calcium rhodium oxide CaRhO3 (Cmcm, no. 63) | r2SCAN | density: 5.73 g/cm³ | energy above competing phases: -24 meV/atom | cohesive energy: 5.12 eV/atom | states at Fermi level: 0.29 per eV per atom
palladium germanide Pd5Ge2 (C2/c, no. 15), (11-2) slab | RPBE | work function: 4.61 eV